DFT results

formula  system  theory  remark  ¹⁷⁵Lu isotropic hyperfine parameter a [MHz]  anisotropic ¹⁷⁵Lu hyperfine constant b (A∥ = a + 2b) [MHz]
monoclinic HfO<sub>2</sub>  Lu-C pair (Lu<sub>Hf</sub>–C<sub>O</sub>), charge 0, spin 1/2, on the O site with 3 Hf at a mean 2.08 Å, about C1 symmetry, nucleus: Lu with 6 O at 2.15 to 2.33 Å, part of the defect, 2.86 Å from the atom with the most spin  r²SCAN on HSE06 geometries  the isotropic part lacks core polarization  -13.6  -1.72